DFT results

PET-MAD-S 1.6 (machine-learned potential) run on (100) ZrPd₂Cu surface [I4/mmm], 3.9 Å film finished: surface energy per unit area = 2.0 J/m²
HSE run on (110) Mg₅IrPd₄ surface [P4/mmm], 9.0 Å film (remark: doubtful: it includes the strain energy of another functional's geometry) finished: surface energy per unit area = 1.4 J/m²
mBEEF run on Hg2SeTe [Pmn21], (110) surface, 8.0 Å film (remark: doubtful: it includes the strain energy of another functional's geometry) finished: surface energy per unit area = 0.2 J/m²
r²SCAN+rVV10+SOC run on (112̄0) K₂PbSnAs₂ surface [P3m1], 4.2 Å film (remark: doubtful: it includes the strain energy of another functional's geometry) finished: surface energy per unit area = 0.4 J/m²
PET-OMAD-S (machine-learned potential) run on (010) Ti₃V₂C₅ surface [C2/m], 4.2 Å film finished: surface energy per unit area = 1.8 J/m²
r²SCAN+SOC run on Mg2AuAg [Fm-3m], (110) surface, 4.6 Å film (remark: doubtful: it includes the strain energy of another functional's geometry) finished: surface energy per unit area = 0.9 J/m²
HISS run on (110) TiRu₅Al₄ surface [P4/mmm], 4.2 Å film (remark: doubtful: it includes the strain energy of another functional's geometry) finished: surface energy per unit area = 2.8 J/m²
HSE run on Al2Cu [P21/m], (010) surface, 8.4 Å film (remark: doubtful: it includes the strain energy of another functional's geometry) finished: surface energy per unit area = 1.0 J/m²
vdW-DF-C09 run on (010) Mg₃LaY₂Ir₃ surface [Amm2], 6.3 Å film (remark: doubtful: it includes the strain energy of another functional's geometry) finished: surface energy per unit area = 1.7 J/m²
r²SCAN+D3(BJ)-ATM run on zinc metasilicate (ZnSiO₃) [Pnc2], (010) surface plane, 14.4 Å film finished: surface energy per unit area = 1.1 J/m²
HSE run on (100) Sc₄Ru₃Fe surface [I4/mmm], 8.9 Å film (remark: doubtful: it includes the strain energy of another functional's geometry) finished: surface energy per unit area = 1.9 J/m²
EAM (force field) run on (001) AgCu₃ surface [Imma], 14.8 Å film finished: surface energy per unit area = 1.0 J/m²
HSE run on (100) Co₃Si surface [Cmcm], 9.3 Å film (remark: doubtful: it includes the strain energy of another functional's geometry) finished: surface energy per unit area = 1.5 J/m²
DFT-LDA run on MgRhIn2 [Cmcm], (001) surface, 8.4 Å film (remark: doubtful: it includes the strain energy of another functional's geometry) finished: surface energy per unit area = 1.2 J/m²
MS1 run on (001) WMo₂Ge₆ surface [Fmmm], 14.0 Å film (remark: doubtful: it includes the strain energy of another functional's geometry) finished: surface energy per unit area = 1.9 J/m²
PET-MAD-S 1.6 (machine-learned potential) run on Ta2WGe3Si3 [C2], (001) surface, 13.2 Å film finished: surface energy per unit area = 1.8 J/m²